DFT (r2SCAN) run on Ga2 Ir1 La1 (space group Cmcm) finished: volume = 20.4 Å³/atom